HISS predicts that V<sub>5</sub>W<sub>3</sub>Pd<sub>4</sub> in No. 107 (I4mm ordering, 33% unlike pairs) (remark: doubtful: it includes the strain energy of another functional's geometry) has an energy relative to the I4mm order with 50% unlike pairs of -20.08 meV/atom.